Within PBEsol on HSE06 geometries, Lu on Hf's site next to a vacancy of O in monoclinic HfO2 (P21/c) (charge 0, spin 1/2, on the O site with 3 Hf at a mean 2.08 Å, about C1 symmetry, nucleus: Hf with 6 O at 2.03 to 2.22 Å, with the most spin) is found to have a net spin on the atom (in its Voronoi cell) of 0.275 electrons.

Within DD-PBE0 on HSE06 geometries, the Bi–C complex (Bi(Si)–C(Si)) in silicon-I (charge 0, spin 1/2, about C3v symmetry, nucleus: Si with 4 Si at 2.35 to 2.36 Å, 8.14 Å from the atom with the most spin, mean of 3 alike) is found to have a net spin on the atom (in its Voronoi cell) of 0.015 electrons.